Simulation summary

Cd<sub>4</sub>S<sub>3</sub>Se (Pmm2, #25) (+1.6% (001) biaxial strain) was studied in DFT (PBEsol), where its strain energy equals 1.736 meV per atom and its half-trace of the in-plane stress tensor (compression negative) equals 0.726 GPa.